First-principles data

Within r²SCAN, rhombohedral silver bismuth diselenide (R3̄m, #166) is found to have a mean longitudinal polar phonon of 17 meV.
Sc₂Te₃ (scandium sesquitelluride) (P2₁/m, #11) was studied in r2SCAN+rVV10 and r2SCAN, where its mean longitudinal polar phonon equals 29 meV.
CaBiCuSe₃ (P2₁/m, #11) was studied in r2SCAN+rVV10 and r2SCAN, where its mean longitudinal polar phonon equals 23 meV.
BiInS₃ (Pnma, #62) was studied in r2SCAN+rVV10 and r2SCAN, where its mean longitudinal polar phonon equals 28 meV.